the dissociation of adsorbed CH3CH into adsorbed CH2CH and H on the Co/Si-terminated CoSi2(110) surface was studied in harmonic transition-state theory on RPBE//rev-vdW-DF2, where its log10 of the forward rate constant in s⁻¹ (200 °C) equals 7.0, its log10 of the forward rate constant in s⁻¹ (300 °C) equals 7.9, its log10 of the forward rate constant in s⁻¹ (400 °C) equals 8.6 and its log10 of the backward rate constant in s⁻¹ (300 °C, per site at unit coverages) equals 10.6.
Within r2SCAN, interstitial C in Ni3Al (Pm-3m) (most stable site, C next to 6 Ni, C taken from diamond) (remark: not checked against measurements; run without spin, though r2SCAN would give the crystal moments) is found to have a solution energy (without zero-point energy) of -0.38 eV.
Pb grown pseudomorphically on Mg(0001) was studied in r2SCAN+rVV10 (remark: this method missed its lab check on wetting), where its energy per atom to add monolayer 1 from the unstrained bulk metal (negative if it wets) equals -0.03 eV, its energy per atom to add monolayer 2 from the unstrained bulk metal equals 0.28 eV, its energy per atom to add monolayer 3 from the unstrained bulk metal equals 0.13 eV, its change in surface energy from the first monolayer, against the bulk metal equals -0.06 J/m², its binding energy per atom of the first monolayer against free atoms (positive if bound) equals 3.13 eV and its energy per atom to bury the first monolayer under the substrate's top layer equals 0.17 eV.
cation–anion co-doped tetragonal ZrO2 (P42/nmc) with Nb on 12.5% of cation sites and N on 6.25% of anion sites (zero pressure, one Zr28Nb4O60N4 SQS) was studied in PBEsol (remark: not checked against measurements), where its shortest edge of the pseudocubic cell equals 5.066 Å, its middle edge of the pseudocubic cell equals 5.072 Å and its longest edge of the pseudocubic cell equals 5.195 Å.
Within detailed balance with unit sticking on optB88-vdW//rev-vdW-DF2, SiF2 on the Si-terminated IrSi(011) surface (axes b < a < c) (remark: the same calculation in rev-vdW-DF2 missed its lab check on binding energies) is found to have a log10 of the desorption rate constant in s⁻¹ (200 °C) of -11.1, a log10 of the desorption rate constant in s⁻¹ (300 °C) of -6.3 and a log10 of the desorption rate constant in s⁻¹ (400 °C) of -2.8.
Within RPBE on rescaled PBEsol geometries, cleavage through a sheet of Mo on Co sites in the (0001) plane of cobalt metal (P63/mmc) (molybdenum sheet concentration 4.78/nm², equivalent to 1 in every 4 primitive planar cells, neutral supercell, split at an interlayer distance of 1.98 Å) (remark: not checked against measurements) is found to have a relaxed work of separation (both faces together) of 3.91 J/m².
Within ωB97M-V/C-PCM//B3LYP-D4, H3PO4-mediated Si–N bond scission in the SiCN model cluster Si(NH2)3-N(CH3)2 in water (extra explicit waters: 3, etchant: 1 M, mechanism: associative, path: alternative to the lowest found) (remark: this method missed its lab check; ωB97M-V's Si-N barriers are far below those from measured etch rates) is found to have a Gibbs energy barrier at 25 °C (largest rise from the reactants or any minimum reached first) of 63.5 kJ/mol.
Within PBEsol, the Σ5 (310) symmetric tilt grain boundary about the [001] axis in L12 Al3Sc, with Mn substituting for Al (boundary loaded with 0.95 solute atoms per nm²) is found to have a magnetic moment of the Mn solute of 2.18 μB.
Carbon in an interstitial position (C_i) in alpha-quartz silicon(IV) oxide (overall spin moment 1 μB when the defect charge is -1, 0 μB when it is -2) was studied in HISS (remark: such barriers missed their lab check, and real ones can be far lower), where its classical capture barrier from the configuration-coordinate curves (electron capture at charge -1) equals 0.00 eV and its Marcus capture barrier (electron capture at charge -1) equals 0.00 eV.
CH3NCH_ads on molybdenum (321) was studied in RPBE//rev-vdW-DF2 (remark: the same calculation in rev-vdW-DF2 missed its lab check), where its formation energy (against CH4(g), NH3(g) and H2(g)) equals 1.88 eV.
Ge-doped rutile TiO2 (1 Ge replacing Ti in 8 formula units) ((110) film coherently strained to SnO2, space group P1) was studied in r2SCAN+rVV10 (remark: not checked against measurements; for one orientation of the dopants), where its strain energy relative to the stress-free cell equals 322.7 meV per formula unit, its mean in-plane stress (positive if tensile) equals 19.1 GPa, its strain imposed on the film's plane through the basal lattice constant (positive if tensile) equals 4.01 % and its strain imposed on the film's plane through lattice constant c (positive if tensile) equals 8.70 %.
A Zn atom (bonded to 4 O; 3.95 Å from the defect) at an O vacancy holding one H (charge +1; as H on metal; the missing O was bonded to 1 In, 1 Ga and 2 Zn; nearest metals Zn at 2.0 Å, Zn at 2.0 Å, In at 2.5 Å, Ga at 2.9 Å and Ga at 3.2 Å) in amorphous mixed oxide of indium, gallium and zinc in the atomic proportions 3:1:2 was studied in r2SCAN (remark: such values missed their lab check; a learned potential made the glass), where its quadrupole coupling C_Q of ⁶⁷Zn equals 27.1 MHz and its field-gradient asymmetry η equals 0.69.
Within HSE06 on r2SCAN geometries, an O atom (bonded to 1 Ga and 3 Zn; 3.44 Å from the defect) at an O vacancy (charge 0; the missing O was bonded to 2 In and 1 Zn; nearest metals In at 1.8 Å, In at 1.9 Å, Zn at 2.0 Å, Ga at 3.0 Å and Zn at 3.4 Å) in a-InGaZnO4 model prepared by cooling at 3 K/ps (remark: such values missed their lab check; a learned potential made the glass) is found to have a quadrupole coupling C_Q of ¹⁷O of 3.80 MHz.
gaseous Ge(SiH3)3 (name: tris(silyl)germanium) was studied in ωB97M-V without VV10//ωB97X-D3(BJ) (remark: not checked against measurements), where its mean static electronic polarizability equals 19.5 Å³.
Within transition-state theory on r2SCAN+rVV10 (no better than guessing on published processes), the initial uptake of MoF6 with no inhibitor on bare Mo(110) versus amorphous Si2N2O with 1.7 NH2, 3.4 OH and 3.4 NH per nm² (precursor gas at 10 Pa) (remark: this method missed its lab check on sticking probabilities; first steps on ideal surfaces, not a film's selectivity; one patch of a glass that a learned potential made; the slab has a lower form; this approach missed its lab check on selectivity; uptake on Mo(110) may be too high) is found to have a log10 of the uptake rate on Mo(110) over that on Si2N2O (250 °C) of 0.6, a log10 of the uptake rate on Mo(110) over that on Si2N2O (400 °C) of 1.5 and a log10 of the uptake rate on Mo(110) over that on Si2N2O (550 °C) of 2.2.
Within r2SCAN+rVV10, a free-standing (010) film of 6 cation layers cut from polar orthorhombic (Pca21) HfO2 (polar axis c, at -1.5% biaxial strain, bare) (remark: not checked against measurements) is found to have a surface energy (mean of both faces, relative to the equally strained crystal) of 2.44 J/m2, an energy relative to the bulk monoclinic (P21/c) phase without strain of 713.4 meV per cation, an energy of the equally strained crystal that it was cut from relative to the bulk monoclinic (P21/c) phase without strain of 65.8 meV per cation and a magnitude of the difference between its faces' vacuum levels of 0.00 eV.
Within HISS, interstitial O2 in a-InGaZnO with In:Ga:Zn = 3:1:1 (site bordering a void, molecular O2 with S = 1 for q = 0, O–In bond length 2.59 Å, other O without metal bonds) (remark: a learned potential made the glass; not checked against measurements, and a related check on crystals missed; one site in one model; includes a lasting rearrangement of the glass) is found to have a transition level below conduction band (0/-2) of 0.84 eV, a transition level below conduction band (0/-1) of 1.07 eV and a transition level below conduction band (-1/-2) of 0.62 eV.
Within ωB97X-D3(BJ), gaseous MgCl(OH) (name: chloro(hydroxo)magnesium) is found to have a Mg-Cl distance of 2.176 Å, a Mg-O distance of 1.753 Å and a Cl-Mg-O angle of 180 degrees.
Within HSE06 on r2SCAN+rVV10 geometries, wurtzite Al0.75Sc0.25N with Si on 6.25% of the cation sites and compensating vacancies on 2.08% of the cation sites (stress-free, one quasi-random Al32Sc12Si3N48 cell) (remark: this method missed its lab check) is found to have a calculated band gap (counting any defect levels) of 4.00 eV.
an unsupported (100) nanosheet comprising 8 cationic layers of t-ZrO2 (P42/nmc) (indexed in a 3.6 × 3.6 × 5.2 Å basis, double-sided replacement of oxygen with NH, 3 per side per 37 Å² cell) was studied in r2SCAN+rVV10 (remark: not checked against measurements; it may have no barrier to the lower form; only metastable), where its surface stress along the cell's 5.20 Å edge (positive if tensile) equals 1.03 N/m, its surface stress perpendicular to the cell's 5.20 Å edge (positive if tensile) equals 6.48 N/m and its magnitude of the shear surface stress along the cell's 5.20 Å edge equals 0.10 N/m.
Within LAK + Boltzmann transport with a constant relaxation time, niobium tin carbide MAX phase (after r2SCAN structural relaxation) (remark: the same calculation in r2SCAN missed its lab check on Hall coefficients for a constant mean free path; a component's sign depends on the scattering that is assumed) is found to have an ordinary weak-field Hall coefficient at 295 K (negative if electron-like) (field along a) of -3.46 ×10⁻¹⁰ m³/C, an ordinary weak-field Hall coefficient at 295 K (negative if electron-like) (field along c) of -0.141 ×10⁻¹⁰ m³/C and an ordinary weak-field Hall coefficient at 295 K (negative if electron-like) (averaged over directions) of -2.36 ×10⁻¹⁰ m³/C.
The hydrogen-hydrogen pair (H_i–H_i) in cubic scandium(III) oxide (Ia-3) (lowest-energy configuration for each charge state) was studied in r2SCAN (remark: the pair may not be bound; not checked against measurements), where its relaxation volume (charge +2, Fermi level at the valence band top) equals 5.8 Å³, its relaxation volume (charge +2, Fermi level at the conduction band bottom) equals 8.4 Å³, its slope of the formation energy with tensile biaxial strain in the (001) plane (charge +2, Fermi level at the valence band top, minimum over orientations) equals -110 meV/%, its slope of the formation energy with tensile biaxial strain in the (001) plane (charge +2, Fermi level at the valence band top, maximum over orientations) equals -52 meV/%, its slope of the formation energy with tensile strain under uniaxial stress along [110] (charge +2, Fermi level at the valence band top, minimum over orientations) equals -60 meV/% and its slope of the formation energy with tensile strain under uniaxial stress along [110] (charge +2, Fermi level at the valence band top, maximum over orientations) equals -18 meV/%.
Within DD-r2SCAN, the silicon-hydrogen pair (Si_In–H_i) in CuAu-I ordered In0.5Ga0.5As (P-4m2) (chemically ordered alloy, most stable configuration at every charge state) (remark: the pair may not be bound; not checked against measurements) is found to have a lowest principal value of the elastic dipole (positive if it expands the crystal) (charge +2, Fermi level at the valence band top) of -3.9 eV, a middle principal value of the elastic dipole (positive if it expands the crystal) (charge +2, Fermi level at the valence band top) of 1.6 eV and a highest principal value of the elastic dipole (positive if it expands the crystal) (charge +2, Fermi level at the valence band top) of 6.0 eV.
The removal of one surface atom as CuCl(g) on initially unpassivated copper (111) surface with chlorine adsorbed to an areal density of 18.2 atoms/nm² (0.66 nm² surface cell) was studied in rev-vdW-DF2//r2SCAN+rVV10 (remark: not checked against measurements; a rebuilt layer, which a real surface needn't reach; an upper bound; r2SCAN+rVV10's magnetism here may be an artefact), where its removal energy (at the easiest site found, with any ligands taken from the surface) equals 2.26 eV.